First-principles data

Co(CH3CH(CH3)NC(CH3)NC(CH3)CH3)(iPr-amd) adsorbed on Co/Si-terminated CoSi(100), iPr-amd: N,N'-diisopropylacetamidinate by rev-vdW-DF2 (remark: some starts fell apart, so it may be short-lived) → total net Bader charge summed over the adsorbate atoms -1.06 e, Δφ on adsorption at 1.56 nm² per adsorbate -1.62 eV, highest harmonic vibrational frequency of the adsorbate 3129 cm-1
splitting of surface-bound MoO₂Br₂ into adsorbed MoO₂Br and one bromine adatom on the silicon-terminated (112) face of tetragonal MoSi₂ precovered with 12.1 oxygen atoms per square nanometer, 1.24 nm² cell by harmonic transition-state theory on RPBE//rev-vdW-DF2 (remark: the surface itself rearranges; the layer rearranges into a higher form than its reference, and a lower one may exist; it may split as it lands; the layer has a lower arrangement that the search missed; may include a further rebuilding of the surface) → log10 of the forward rate constant in s⁻¹ at 200 °C -22.9, log10 of the forward rate constant in s⁻¹ at 300 °C -17.1, log10 of the forward rate constant in s⁻¹ at 400 °C -13.0
Cu₂O(100) slab with 5.6 bridge-bonded OH per nm² (native Cu oxide model), reaction O-H* + MoCp2H2 → O-MoH(C5H5)2* + H2 (MoCp2H2 = bis(cyclopentadienyl)dihydridomolybdenum), 1.43 nm² cell by r2SCAN+rVV10 (remark: this method missed its lab check on barriers; a higher saddle may lie on the way; an unconfirmed saddle) → activation energy from the adsorbed state 2.15 eV, transition-state energy referenced to the reactants at infinite separation 1.08 eV
amorphous Ga-Zn oxide (Ga:Zn = 2:1), O atom (bonded to 2 Ga and 1 Zn at 1.87 to 2.08 Å) (the lower in coupling of 2 such), defect-free, quenched sample 1 by LAK on r2SCAN geometries (remark: such values missed their lab check; a learned potential made the glass) → C_Q (e²qQ/h) of ¹⁷O 3.52 MHz
dissociation of adsorbed SiF(CH₃)₂ into adsorbed Si(CH₃)₂ and F on Ru(0001) by r2SCAN+rVV10//rev-vdW-DF2 (remark: the same calculation in rev-vdW-DF2 missed its lab check) → activation energy from the adsorbed reactant 0.89 eV
dissociation of adsorbed CHCHCHCHC(CH)O into adsorbed CHCHCHCHC(C)O and H on Ir(211) by rev-vdW-DF2 (remark: not checked against measurements) → reaction energy E_rxn, non-interacting separate adsorbates -0.13 eV
CuAu-ordered GaAlAs2 (P-4m2), Na on Al's site, an ordered alloy by DD-RSH-CAM (remark: may be too deep) → ZPL (e⁻ capture at q = -1) 1.27 eV, relaxation energy for electron capture in charge state -1 0.24 eV, ⟨ħω⟩ (e⁻ capture, initial q = -1) 25 meV, lower limit on the Huang–Rhys factor for electron capture by a center of charge -1 9.4, configuration-coordinate crossing-point barrier for electron capture by the -1 charge state 1.13 eV, PL band maximum ħω_max for radiative capture of a CBM electron in charge state -1 1.03 eV
*Al(CH₃)₃ + *ScCl₃ → *Al(CH₃)₃Cl + *ScCl₂ on the mixed Al/Sc-terminated Al₃Sc(111) surface by harmonic transition-state theory on rev-vdW-DF2 (remark: this method missed its lab check on barriers; only an estimate, as no saddle converged) → log10 of the forward rate constant in s⁻¹ at 200 °C, per site at unit coverages 0.0, log10 of the forward rate constant in s⁻¹ at 300 °C, per site at unit coverages 2.0, log10 of the forward rate constant in s⁻¹ at 400 °C, per site at unit coverages 3.5
(0001)-oriented α-Al₂O₃ with a hydroxylated surface, 15.3 bridge-bonded OH per nm², reaction O-H* + O-SiH2Cl* → (O)2SiH2* + HCl (later ligand exchange; following O-H* + SiH2Cl2 → O-SiH2Cl* + HCl; the grafted Si is bonded to one O of the surface), 1.37 nm² cell by r2SCAN+rVV10 (remark: this method missed its lab check on barriers) → ΔE‡ 0.52 eV, reverse barrier from an intermediate 0.18 eV, energetic span δE, max(Ej − Ei) with state j after state i, desorption included 0.82 eV
indium zinc oxide (amorphous, 2 In per 1 Zn), In atom (neighbours O at 2.06, 2.09, 2.15, 2.15 and 2.30 Å; nearest metal In at 3.38 Å; 4.75 Å from the defect) at an O vacancy (charge +1; the missing O was bonded to 3 In; nearest metals In at 1.5 Å, In at 1.9 Å, In at 3.4 Å, Zn at 3.5 Å and In at 3.5 Å) by r2SCAN meta-GGA (remark: a learned potential made the glass; it may ionize in a larger cell; this form is never the stable one in HSE06) → Ns↑ − Ns↓ in the atom's PAW sphere 0.005 electrons, p spin population ρp inside the atom's PAW sphere 0.002 electrons, local d spin magnetization in the PAW sphere 0.001 electrons
Al₃Ti (#139), disorder due to antisite defects, D022 structure, long-range order parameter 0.89, where 1 is ordered and 0 random by LDA on PBEsol geometries → DOS at EF 0.50 states/(eV atom), E − E_perfect per atom 0.057 eV/atom
low-density amorphous InGaZnO₄ (5.24 g/cm³), Ga atom (bonded to 4 O; 3.03 Å from the defect) at an O vacancy (charge 0; the missing O was bonded to 1 Ga and 2 Zn; nearest metals Ga at 1.6 Å, Zn at 1.7 Å, Zn at 2.1 Å, Zn at 2.9 Å and Ga at 3.0 Å) by LAK on r2SCAN geometries (remark: such values missed their lab check; a learned potential made the glass; includes a lasting rearrangement of the glass; the sign means little, as η is near 1) → ⁷¹Ga QCC (C_Q) 14.7 MHz